Computed values

At the r2SCAN+rVV10 level, the reaction SiF4(g) → SiF3* + F* (dissociative adsorption) at two neighbouring top atoms (bare C and bare C) on otherwise H-covered 4H-SiC(000-1) (0.98 nm² cell) shows a product-state bond length of the newly formed Si–C bond of 1.82 angstrom and a product-state bond length of the newly formed F–C bond of 1.46 angstrom.